DFT results

LDA predicts that AgSr2O4 (I4/mmm, no. 139) (remark: doubtful) has a density of states within about 0.2 eV of the Fermi level of 0.171 states/eV per atom.
GGA-PBE gives the (10-10) surface of BaTaS3 (P63/mmc) (11.7 Å film) (remark: doubtful) a density of states within about 0.2 eV of the Fermi level of 0.292 states/eV per atom.
LDA predicts that the MoTi (010) surface (Cmmm, no. 65) (11.6 Å film) has a density of states within about 0.2 eV of the Fermi level of 1.135 states/eV per atom.
GGA-PBE predicts that the (001) surface of rock-salt TiC (Fm-3m) (13.0 Å film) has a density of states within about 0.2 eV of the Fermi level of 0.146 states/eV per atom.
GGA-PBE predicts that the NiRu2IrGe2 (001) surface (P-4m2, no. 115) (18.7 Å film) has a density of states within about 0.2 eV of the Fermi level of 1.425 states/eV per atom.
optB88-vdW predicts that ZnAgCa (C2/m, no. 12) has a density of states within about 0.2 eV of the Fermi level of 0.561 states/eV per atom.
GGA-PBEsol gives the (100) surface of Ta2Mo2CN (I-4m2) (6.5 Å film) a density of states within about 0.2 eV of the Fermi level of 0.763 states/eV per atom.
GGA-PBEsol gives the CsCl-type RhFe (110) surface (12.6 Å film) (remark: doubtful) a density of states within about 0.2 eV of the Fermi level of 0.933 states/eV per atom.
GGA-PBEsol gives the Fe4ZrBaP4 (010) surface (C2/m, no. 12) (7.7 Å film) (remark: doubtful) a density of states within about 0.2 eV of the Fermi level of 0.864 states/eV per atom.
GGA-PBEsol gives MgAuCa6 (C2/m, no. 12) a density of states within about 0.2 eV of the Fermi level of 1.147 states/eV per atom.
GGA-PBEsol predicts that the Th3Na (111) surface (Pm-3m, no. 221) (11.4 Å film) (remark: doubtful) has a density of states within about 0.2 eV of the Fermi level of 1.472 states/eV per atom.
GGA-PBE gives the NiPdCoMn (110) surface (Pmm2, no. 25) (8.6 Å film) a density of states within about 0.2 eV of the Fermi level of 0.951 states/eV per atom, a spin polarisation near the Fermi level of -62.04 % and a largest spin moment on one atom of 3.831 μB.
GGA-PBEsol gives a thin film exposing the (0001) face of Co (about 14 Å thick) a density of states within about 0.2 eV of the Fermi level of 0.900 states/eV per atom, a spin polarisation near the Fermi level of -64.40 % and a largest spin moment on one atom of 1.742 μB.
PBEsol+D3(BJ) gives the (11-20) surface of rhombohedral Bi (R-3m) (11.5 Å film) (remark: doubtful) a density of states within about 0.2 eV of the Fermi level of 0.131 states/eV per atom.
r²SCAN predicts that the C49 HfGe2 (001) surface (3.7 Å film) has a density of states within about 0.2 eV of the Fermi level of 0.716 states/eV per atom.
GGA-PBEsol predicts that the CuNiCo (010) surface (Imm2, no. 44) (5.3 Å film) has a density of states within about 0.2 eV of the Fermi level of 1.285 states/eV per atom, a spin polarisation near the Fermi level of -74.09 % and a largest spin moment on one atom of 1.840 μB.
AM05 gives the TlNa (001) surface (Fd-3m, no. 227) (7.5 Å film) (remark: doubtful) a density of states within about 0.2 eV of the Fermi level of 0.580 states/eV per atom.
LDA predicts that the (100) surface of LaCoSi (P4/nmm) (6.0 Å film) has a density of states within about 0.2 eV of the Fermi level of 0.885 states/eV per atom.
GGA-PBEsol gives the Cu2NbTi (110) surface (P4mm, no. 99) (4.4 Å film) a density of states within about 0.2 eV of the Fermi level of 1.184 states/eV per atom.
GGA-PBEsol gives the gamma-AlTi (101) surface (P4/mmm, no. 123) (11.5 Å film) a density of states within about 0.2 eV of the Fermi level of 1.208 states/eV per atom.
GGA-PBE predicts that the (001) surface of PtSn4 (Ccce) (6.4 Å film) has a density of states within about 0.2 eV of the Fermi level of 0.482 states/eV per atom.
GGA-PBEsol predicts that a thin film exposing the (001) face of SnCuAg (about 13 Å thick, with Au for the outermost Sn) has a density of states within about 0.2 eV of the Fermi level of 0.397 states/eV per atom.
GGA-PBE predicts that the Pb4Pt (101) surface (P4/nbm, no. 125) (4.4 Å film) has a density of states within about 0.2 eV of the Fermi level of 0.482 states/eV per atom.
GGA-PBEsol gives the ordered WGe0.5Si1.5 (010) surface (Amm2, no. 38) (9.2 Å film) (remark: doubtful) a density of states within about 0.2 eV of the Fermi level of 0.508 states/eV per atom.